crystal, case, theory, remark, result
"thermal ALD of ScSi on Sc/Si-terminated ScSi(010) (axes c < a < b) from Sc(Me-amd)3, then Si3H8", "doses: 10 Pa for 2 s then 100 Pa for 10 s, with 5 s purges, Me-amd: N,N'-dimethylacetamidinate", a mean-field microkinetic model on optB88-vdW//rev-vdW-DF2 (worse than guessing on published processes), "this model missed its lab check; the model has no silicide that is richer in Si; the model has no sink for the precursor's carbon, so any that stays limits growth; no growth of ScSi, with solid SiC favoured; that may be false, as this functional puts deposition too far uphill", net growth per cycle (GPC) of Sc at 100 °C 0.00 atoms/nm²; net growth per cycle (GPC) of Sc at 400 °C 0.00 atoms/nm²
"thermal ALD of Al3Sc on Al/Sc-terminated Al3Sc(111) from Sc(N(CH3)2)3, then Al(CH3CH(CH2)CH3)3", "doses: 10 Pa for 2 s then 100 Pa for 10 s, with 5 s purges", a mean-field microkinetic model on rev-vdW-DF2 (worse than guessing on published processes), "this model missed its lab check; growth from the precursor alone may be false; the model has no sink for the precursor's carbon, so any that stays limits growth; saturation is unsure, as dense layers rebuild the surface; the cycles deposit an excess of the co-reactant's metal, with solid AlN favoured; the co-reactant alone keeps depositing its own metal", net growth per cycle (GPC) of Sc at 200 °C 0.0053 atoms/nm²